Calculations on the Ag_Ir defect in Mg-Ir-Al compound Mg2IrAl3 in R-3m (1 out of 8) with GGA-PBEsol yield an average DOS within approximately ±0.4 eV of the Fermi level of 0.371 states/eV per atom.

With GGA-PBEsol, we obtain for W3MoGe2Si6 in Pm an average DOS within approximately ±0.4 eV of the Fermi level of 0.157 states/eV per atom.